Ba3Ru2O9 (space group R-3c), (11-20) surface, ending in Ba3O2 over O by r2SCAN meta-GGA => outward relaxation of surface O atoms relative to the slab center -0.01 angstrom, outward relaxation of surface Ba atoms relative to the slab center -0.27 angstrom
AlHg2CuS4 (space group I-4) by r²SCAN with HSE06 band edges => p-type pinning level above the valence band edge 0.33 eV, n-type pinning energy below the conduction band minimum 0.10 eV
Cu2Y2O5 (space group Pnma), neutral oxygen-site vacancy, site 4c at 0.25 0.25 0.12, O-rich by r2SCAN meta-GGA => formation energy 1.64 eV
SiTe (space group C2) by r²SCAN+rVV10 => E_exf 15.5 meV/Å², energy cost per atom of exfoliating a layer 68 meV per atom, ionization potential of the 2D sheet 4.46 eV